{"formula": "InAl₂As₂Sb", "sg": "Cm, #8", "xc": "HSE06@PBE", "calculated smallest direct gap [eV]": 1.234}
{"formula": "Mg₃Hg₃Se₂Te₄", "sg": "P3m1, #156", "xc": "PBE+D3(BJ)", "remark": "doubtful: it includes the strain energy of another functional's geometry", "formation enthalpy [eV/atom]": -0.50}
{"formula": "LaTaO4", "sg": "P-4m2", "xc": "DFT-PBEsol", "formation enthalpy [eV/atom]": -3.02}
{"formula": "Sn3SeTe2", "sg": "I4/mmm", "case": "+1.8% shear strain between [001] and [100]", "xc": "DFT-PBE", "elastic strain energy [meV/atom]": 0.547, "shearing stress [GPa]": 0.310}
{"formula": "SnGeSe₂", "sg": "R3̄m, #166", "case": "biaxially strained by -1.2% in the (0001) plane", "xc": "DFT-PBE", "cell parameter a [Å]": 4.090, "lattice parameter c [Å]": 20.58, "volumetric mass density [g/cm^3]": 5.835, "avg. NN distance rNN [Å]": 2.884, "shortest Sn–neighbor distance in the first coordination shell [Å]": 2.993, "longest Sn bond length in the first coordination shell [Å]": 2.993}
{"formula": "strontium hafnium zirconium oxide Sr₂HfZrO₆", "sg": "I4/m, #87", "xc": "DFT-PBEsol", "formation enthalpy [eV/atom]": -3.46}
{"formula": "tantalum nitride TaN", "sg": "P6̄m2, #187", "case": "in the WN lattice", "xc": "DFT-PBE", "avg. NN distance rNN [Å]": 2.201, "⟨d⟩ from the Ta site to its 6 NNs [Å]": 2.201}
{"formula": "zirconium titanium oxide Zr₂TiO₆", "sg": "P3̄m1, #164", "xc": "DFT (LDA)", "mean atomic volume [Å^3/atom]": 10.0}
{"formula": "Mg2Zn2STe3", "sg": "Pm", "case": "+1.6% biaxial strain in the (001) plane, other dimensions held", "xc": "HSE06@PBE", "calculated energy band gap [eV]": 1.35}
{"formula": "K-Mn-Pt compound K₄Mn₂Pt₇", "sg": "C2/m, #12", "xc": "DFT-PBE", "formation enthalpy [eV/atom]": -0.01}
{"formula": "MgZnSn2O6", "sg": "R3", "xc": "DFT (LDA)", "mean atomic volume [Å^3/atom]": 10.9}
{"formula": "Ta2NbCo9", "sg": "P-3m1", "case": "at 5 GPa", "xc": "DFT-r2SCAN", "relative change in volume ΔV/V0 [%]": -1.804}
{"formula": "t-HfO₂", "case": "biaxially strained by -1.2% in the (001) plane", "experimental value": "unstrained HfO2 (phase not stated): density 10.108 g/cm³ (X-ray diffraction)", "xc": "DFT-PBEsol", "cell parameter a [Å]": 3.528, "lattice parameter c [Å]": 5.170, "volumetric mass density [g/cm^3]": 10.87, "avg. NN distance rNN [Å]": 2.064, "shortest O–neighbor distance in the first coordination shell [Å]": 2.064, "longest O bond length in the first coordination shell [Å]": 2.585}
{"formula": "zinc cadmium scandium oxide ZnCdSc₄O₈", "sg": "F4̄3m, #216", "xc": "DFT-PBEsol", "calculated energy band gap [eV]": 3.03}
{"formula": "NbVC", "sg": "P3m1", "xc": "DFT-PBEsol", "mean atomic volume [Å^3/atom]": 12.3}
{"formula": "strontium cobalt tin oxide SrCo₂Sn₂O₈", "sg": "P1, #1", "xc": "PBE+U", "mean atomic volume [Å^3/atom]": 17.2}
{"formula": "tungsten chromium oxide W₂CrO₉", "sg": "P4/mmm, #123", "xc": "DFT-PBE", "DOS near EF (about ±0.4 eV) [states/eV per atom]": 0.350, "maximum atom-resolved spin moment [μB]": 0.000}
{"formula": "gallium aluminum arsenide GaAlAs₂", "sg": "P3m1, #156", "xc": "GFN1-xTB (tight binding)", "bulk modulus B [GPa]": 61}
{"formula": "tantalum niobium carbide TaNbC₂", "sg": "R3̄m, #166", "xc": "DFT (LDA)", "volumetric mass density [g/cm^3]": 11.50, "avg. NN distance rNN [Å]": 2.203, "cell parameter a [Å]": 3.122, "lattice parameter c [Å]": 15.29, "⟨d⟩ from the Nb site to its 6 NNs [Å]": 2.216}
{"formula": "GaBP₂", "sg": "P3̄m1, #164", "xc": "PET-OMat-S (machine-learned potential)", "remark": "doubtful: it relaxed to a cell whose proportions differ from the given one's by over 8%", "formation enthalpy [eV/atom]": 0.25}
{"formula": "thallium sodium barium iodide TlNaBa₂I₆", "sg": "P4/mmm, #123", "xc": "HSE06@PBE", "calculated smallest direct gap [eV]": 3.446}
{"formula": "AuCuSn2", "sg": "C2/m", "case": "-1% uniaxial strain along [001]", "xc": "DFT-PBE", "DOS near EF (about ±0.4 eV) [states/eV per atom]": 0.370, "axial stress under uniaxial loading (tensile positive) [GPa]": -1.227}
{"formula": "In3NP2", "sg": "P3m1", "xc": "DFT-PBEsol", "Voigt–Reuss–Hill shear modulus [GPa]": 30.98, "modulus of elasticity (Hill average) [GPa]": 81.96, "C11 [GPa]": 120.0, "C12 [GPa]": 53.93, "C13 [GPa]": 49.54, "C33 [GPa]": 150.5}
{"formula": "SnSTe", "sg": "P3m1, #156", "case": "at p = 4 GPa", "xc": "vdW-DF-cx", "mean atomic volume [Å^3/atom]": 24.1}